Calculated properties

formula; symmetry; case; theory; energy of substitution [eV]
RuO2; P42/mnm, tetragonal; substitutional F on the O site, 1/16 substitution; DFT-PBEsol; -0.3